{"formula": "Ru2CoAl3", "sg": "P4/nmm, tetragonal", "case": "neutral C_i, simulation box of 24 atoms", "xc": "r2SCAN+rVV10", "D(E) averaged from about 0.4 eV below to about 0.4 eV above E_F [states/eV per atom]": 0.349}